bare Ru(0001), reaction hexyne → C6H9* + H* (by C-H scission; hexyne = 3-hexyne), 1.01 nm² cell; rev-vdW-DF2//r2SCAN+rVV10 (remark: not checked against measurements); reaction energy (from the separated reactants to the adsorbed products, with the surface annealed) -3.44 eV
amorphous Ta2O5 with 4.7 OH per nm², reaction HfCpCl3 → Hf(C5H5)Cl2* + Cl* (HfCpCl3 = trichloro(cyclopentadienyl)hafnium), 1.27 nm² cell; rev-vdW-DF2//r2SCAN+rVV10 (remark: not checked against measurements; one patch of a glass that a learned potential made; the slab has a lower form); reaction energy (from the separated reactants to the adsorbed products) -1.41 eV
the reaction Ta(N(CH3)2)3(NH2)* → Ta(HN(CH3)2)(N(CH3)2)2(NH)* on N-terminated ε-TaN(10-11); optB88-vdW//rev-vdW-DF2 (remark: this method puts whole depositions too far uphill); reaction energy (each species adsorbed separately) -0.18 eV
surface reaction CH2C* → CHC* + H* on the Al-terminated γ-TiAl(110) surface; optB88-vdW//rev-vdW-DF2 (remark: not checked against measurements); reaction energy (each species adsorbed separately) -0.48 eV
Si(100)-2×1:Cl, with a single Cl on every dimer atom, reaction Ru(dmbd)(CO)3 → Ru(dmbd)(CO)2* + CO (Ru(dmbd)(CO)3 = tricarbonyl(2,3-dimethylbutadiene)ruthenium), surface cell area 1.18 nm²; HSE06-D3(BJ)//r2SCAN+rVV10 (remark: not checked against measurements); reaction energy (from the separated reactants to the adsorbed products) 1.03 eV; reaction energy (from the separated reactants to the separated products) 1.21 eV; desorption energy of the gaseous product 0.18 eV
Cu2O(100) with 5.6 bridging OH per nm² (a model of copper's native oxide), carrying the product of Mo(CO)6 → Mo(CO)5* + CO, reaction Mo(CO)5* + H2 → Mo(CO)4(H2)* + CO, 1.43 nm² cell; HSE06-D3(BJ)//r2SCAN+rVV10 (remark: not checked against measurements); reaction energy (from the separated reactants to the adsorbed products) 0.98 eV; reaction energy (from the separated reactants to the separated products) 1.09 eV; desorption energy of the gaseous product 0.10 eV
dissociation step H2(ad) → 2 H(ad) on tetragonal MoSi2(112) with Si termination and 9.7 × 10¹⁴ preadsorbed H atoms per cm², supercell area of 1.24 nm²; rev-vdW-DF2 (remark: not checked against measurements; the surface itself rearranges); reaction energy (each species adsorbed separately) 0.09 eV
AlH3(ads) → AlH2(ads) + H(ads) on the Rh(111) surface; RPBE//rev-vdW-DF2 (remark: this method puts whole depositions too far uphill; a bond is so stretched that an adsorbate may be little more than its pieces); reaction energy (each species adsorbed separately) -0.04 eV
the reaction CN* → C* + N* on W(110); optB88-vdW//rev-vdW-DF2 (remark: not checked against measurements); reaction energy (each species adsorbed separately) -0.63 eV
CH3C(C)O(ads) → CH3CC(ads) + O(ads) on the Cu(111) surface; r2SCAN+rVV10//rev-vdW-DF2 (remark: not checked against measurements); reaction energy (each species adsorbed separately) 0.09 eV
amorphous HfO2 with 6.7 OH per nm², reaction O-H* + Hf(MeCp)2Me(OMe) → O-Hf(MeCp)2(OMe)* + CH4 (Hf(MeCp)2Me(OMe) = methoxo(methyl)bis(methylcyclopentadienyl)hafnium) at a full inhibitor layer of acetylacetone (enol) (bound by Hacac + OH* → C5H7O2* + H2O; 3.3 per nm²), less one molecule per cell,, 1.19 nm² cell; r2SCAN+rVV10 (remark: not checked against measurements; one patch of a glass that a learned potential made); reaction energy (from the separated reactants to the adsorbed products) -0.99 eV
CHOH* ⟶ COH* + H* at the Si-terminated (011) facet of PtSi (lattice constants b < a < c); r2SCAN+rVV10//rev-vdW-DF2 (remark: not checked against measurements; the surface itself rearranges); reaction energy (each species adsorbed separately) 0.26 eV